Simulation summary

GGA-PBEsol predicts that the band of the O-C stretch of CH3 bonded to O (the lower in wavenumber of 2 such; one mode per cell) at the reacting site after the step O-Hf(OMe)3* → O-HfH(OMe)2* + H2C=O (earlier: Hf(OMe)4 monomer binds at O-H and loses OMe as MeOH) on α-cristobalite SiO2(101) with 4.9 single silanols per nm² (1.6 nm² cell) (remark: such values missed their lab check in r2SCAN+rVV10; another conformer than in r2SCAN+rVV10; the product may have lower forms) has a harmonic vibrational wavenumber ν̃ of 1063 cm^-1.